- bixbyite In2O3, Ag_In (site 1 of 2), 1 of 16 replaced: SCAN+rVV10 (remark: doubtful: it includes the strain energy of another functional's geometry) substitution energy 4.98 eV
- BiAu3Ca2 (P6/mmm), Na_Ca (next to 12 Au and 2 Ca), 1 of 12 replaced: PET-OMat-S (machine-learned potential) substitution energy 1.71 eV